DFT results

crystal; symmetry; functional; result
Ta4WMo3; Pmmm; DFT-r2SCAN; "interband ε2 (0.5 eV) 44; interband ε2 (0.75 eV) 30; interband ε2 (1 eV) 26; interband ε2 (1.25 eV) 27; interband ε2 (1.5 eV) 22; interband ε2 (2 eV) 15"
CrSiV6; Pm-3; DFT-r2SCAN; "interband ε2 (3 eV) 21; interband ε2 (5 eV) 11"
AuNSc3; R-3c; DFT-r2SCAN; "interband ε2 (0.5 eV) 20; interband ε2 (0.75 eV) 17; interband ε2 (1 eV) 15; interband ε2 (1.25 eV) 18; interband ε2 (1.5 eV) 13; interband ε2 (2 eV) 10"
Cr3Nb2Si; P63/mmc; DFT-r2SCAN; "interband ε2 (3 eV) 22; interband ε2 (5 eV) 12"
Au5Ga2Sr2; P4/mmm; DFT-r2SCAN; "interband ε2 (3 eV) 8.7; interband ε2 (5 eV) 4.2"
Y2AlGe2; Immm; DFT-r2SCAN; "interband ε2 (3 eV) 15; interband ε2 (5 eV) 9.9"
PdTaV; P4/nmm; DFT-r2SCAN; "interband ε2 (0.5 eV) 26; interband ε2 (0.75 eV) 34; interband ε2 (1 eV) 31; interband ε2 (1.25 eV) 32; interband ε2 (1.5 eV) 34; interband ε2 (2 eV) 29"
VW8; I4/mmm; DFT-r2SCAN; "interband ε2 (3 eV) 21; interband ε2 (5 eV) 22"
ScMnGa2; Cmcm; DFT-r2SCAN; "interband ε2 (0.5 eV) 29; interband ε2 (0.75 eV) 23; interband ε2 (1 eV) 24; interband ε2 (1.25 eV) 27; interband ε2 (1.5 eV) 29; interband ε2 (2 eV) 21"
Ge5Pt3Sm2; Ibam; DFT-r2SCAN; "interband ε2 (0.5 eV) 56; interband ε2 (0.75 eV) 39; interband ε2 (1 eV) 33; interband ε2 (1.25 eV) 28; interband ε2 (1.5 eV) 26; interband ε2 (2 eV) 18"
Ge2NiTi; P4/nmm; DFT-r2SCAN; "interband ε2 (3 eV) 17; interband ε2 (5 eV) 11"
Hf3RhSi3; Cmcm; DFT-r2SCAN; "interband ε2 (3 eV) 13; interband ε2 (5 eV) 10"